Simulation summary

Compound; Space group; System; Theory; Remark; Result
C-doped AlSb (F-43m, 2.7×10²⁰ cm⁻³, 1.56% of Al sites substituted); -; periodic array of neutral dopants, at the undoped r2SCAN+rVV10 lattice, no spin-orbit coupling; r²SCAN; not checked against measurements; computed forbidden energy gap of the dopant-free host 1.469 eV
interstitial H in amorphous In-Ga-O with an In/Ga atomic ratio of 3/1; -; -; HSE06 (relaxed in HSE06) + transition-state theory with r²SCAN prefactors; "a learned potential made the glass; the activation energy is too high, to judge by measurements"; standard deviation over samples of the activation energy of the defect's diffusivity at charge +1, 100 to 400 °C 0.19 eV
aqueous-phase Si–N bond cleavage of Si(OSiH₃)₂(NH₂)–NHSiH₃ (silicon oxynitride cluster) involving two HF; -; 3 further explicit waters, etchant at 1 mol/L, its parts already together, associative path; r²SCAN-D4/SMD//B3LYP-D4; "this method missed its lab check; probably overstates the barrier, as another protonated group would leave first; rough, as its top isn't a saddle; ωB97M-V's Si-N barriers are far below those from measured etch rates"; "maximum Gibbs energy rise from the reactants or any minimum to a later transition state at 25 °C 26.0 kJ mol⁻¹; log10 of the Eyring rate constant per bond (s⁻¹) at 25 °C and 1 M preassociated etchant 8.2"
diamond cubic Si; -; defect pair of C at a substitutional site and Na at an interstitial site, net spin 1 μB at charge 0 and 0 μB at charge -1; HISS; "one charge is never the lowest (negative U); the pair isn't bound at some charges; this method missed its lab check"; "transition level ε(0/-) measured from the VBM 1.03 eV; transition level ε(0/-) measured down from the CBM 0.39 eV"
bare Cu(111); -; one impact of a neutral 75 eV Ar atom, incident along the normal, aimed at a point 0.1 Å from the middle of the widest gap between the top atoms, on a line that passes 1.36 Å from Cu at the top and 1.47 Å from Cu at the top, slab at 0 K, depths below the host's highest atom, negative above it; r²SCAN molecular dynamics; one trajectory, not a mean; "projectile depth position (t = 22.7 fs) 0.16 Å; projectile depth position (t = 27.3 fs) 0.81 Å; projectile depth position (t = 48.4 fs) 2.90 Å; projectile depth position (t = 137.6 fs) 0.63 Å; projectile depth position (t = 243 fs) -2.52 Å; projectile depth position (t = 303.9 fs) -5.05 Å"
α-cristobalite SiO₂(101) surface with 4.9 single silanol groups per nm²; -; band of the Mo-C stretch of CH3 bonded to Mo (one mode per cell) at the reacting site after the step O-MoCl4* + AlMe3 → O-MoMeCl3* + AlMe2Cl (earlier: MoCl5 binds at O-H and loses Cl as HCl), 1.6 nm² cell; rev-vdW-DF2; "not checked against measurements; the product may have lower forms"; integrated IR absorption intensity per cell, polarised along the surface normal 9.7 km/mol
zinc-blende GaAs; -; Pd substitutional on Ga, net spin 2 μB at charge +1 and 3 μB at charge 0; r²SCAN; the spin is unsure; "mass-weighted displacement ΔQ between charge states +1 and 0 1.39 amu^½ Å; largest shift in atomic position between the relaxed +1 and 0 charge states 0.05 Å"
thermal ALD of CuAl on Al/Cu-terminated η2-CuAl(001) (axes b < c < a) from Cu(P(CH3)3)(acac), then Al(N(CH3)2)3, then H2; -; doses: 10 Pa for 2 s then 100 Pa for 10 s then 100 Pa for 10 s, with 5 s purges, acac: acetylacetonate; a mean-field microkinetic model on rev-vdW-DF2 (worse than guessing on published processes); "this model missed its lab check; growth from the precursor alone may be false; the model has no sink for the precursor's carbon, so any that stays limits growth; saturation is unsure, as dense layers rebuild the surface; growth, with solid Al2O3 favoured; the co-reactant alone keeps depositing its own metal; not yet steady"; "net Al atom uptake per ALD cycle at 400 °C 0.89 atoms/nm²; net Cu atom uptake per ALD cycle at 400 °C 0.98 atoms/nm²"
adsorbate-free Pd(111); -; "B atom (in B2H5; bonded to 3 H and B, and to 2 Pd of the surface; one of 2 alike) of reacted B2H6 (split into B2H5 (on Pd) and H (on Pd)), coverage 0.95 per nm²"; r²SCAN ΔSCF on r²SCAN+rVV10 geometries; "its lab check passed, but had no case like this; other products may be lower"; B 1s binding energy (referenced to the Fermi level, calibrated to one measured line) 188.70 eV
absorbed moisture (a single H2O, molecular or as two -OH groups) in amorphous indium-gallium-zinc oxide with a metal atom ratio of 1:4:1; -; at a site beside a void where it rests at charge 0 as two hydroxyls, with O bonded to Zn at 2.01 Å, Zn at 2.08 Å, In at 2.17 Å, and O bonded to Ga at 1.98 Å, Ga at 1.98 Å, Fermi level at the conduction band minimum, against water vapour; r²SCAN; "a learned potential made the glass; not checked against measurements, and a related check on crystals missed; without dispersion; one site in one model"; ΔE_f (charge 0) -0.49 eV
amorphous InGaZnO_x (In/Ga/Zn molar ratio 2/1/2); -; "In atom (bonded to 4 O; 3.92 Å from the defect) at interstitial H (charge -1; as H on metal; nearest metals Zn at 1.7 Å, Ga at 2.0 Å, Zn at 2.0 Å, Ga at 3.1 Å and Zn at 3.2 Å)"; LAK on r²SCAN geometries; "such values missed their lab check, which had only other elements; a learned potential made the glass; usually not the lowest form at this charge"; nuclear quadrupole interaction constant C_Q(¹¹⁵In) 275 MHz
diamond (C); -; defect pair of S at a substitutional site and interstitial C, charge +1, spin 1/2, about C1 symmetry, nucleus: C with 4 C at 1.47 to 1.60 Å, 2.16 Å from the atom with the most spin; r²SCAN on HSE06 geometries; in a test radical the isotropic part was over 25% off the all-electron value; "¹³C isotropic hyperfine parameter a_iso 71.3 MHz; axial component b of the carbon-13 hyperfine tensor (A∥ = a + 2b) 5.75 MHz"
reaction NiCp(NO)* → Ni(cyclo[CCHCHCHCH])(NO)* + H* on Ni-terminated δ-Ni2Si(100) (axes b < a < c) precovered with 2.9 N(CH3)2 per nm²; -; 1.05 nm² cell; optB88-vdW//rev-vdW-DF2; "the same calculation in rev-vdW-DF2 missed its lab check on clean surfaces' barriers; the layer rearranges into a higher form than its reference, and a lower one may exist; an adsorbate's ring lies on the surface, and has nearly left its metal; the surface itself rearranges"; activation energy (E_a) relative to the adsorbed reactant state 1.03 eV
cubic BP; F4̄3m; Ca replacing B at the coherent twin interface with (111) twin plane, a rotation twin, charge -1, relative to its site in the bulk on the polar fault's lower-energy side; r²SCAN (VASP); "not checked against measurements; uncertain by about 0.005 eV from the potential step across the fault"; "E_site (hexagonal stacking, 1.0 Å from the fault midplane toward the anion face) -0.028 eV; segregation energy in a cubic-stacked layer 1.6 Å from the fault centre towards the cation face -0.475 eV; relative energy of the site in a cubic-stacked layer 3.6 Å from the fault centre towards the anion-terminated face 0.216 eV; segregation energy in a cubic-stacked layer 4.3 Å from the fault centre towards the cation face 0.018 eV; segregation energy in a cubic-stacked layer 6.9 Å from the fault centre towards the cation face -0.018 eV"
tetragonal TaP; I4₁md; unsupported 1.14-nm-thick nanosheet with (001) faces, made, 8 atomic layers, unlike faces with the top one Ta-terminated, with 9 H atoms/nm² adsorbed in an ordered layer on the top face; PBEsol on rescaled r²SCAN geometries; -; DOS at E_F per conductor atom 0.445 states/(eV atom)
rutile SnO₂; -; defect pair of an Al substitutional on Sn and a F substitutional on O, charge +1, spin 1/2, about Cs symmetry, nucleus: Sn with 6 O at 2.06 to 2.07 Å, 4.62 Å from the atom with the most spin; r²SCAN on HSE06 geometries; -; N↑ − N↓ in the atom's Voronoi cell -0.001 electrons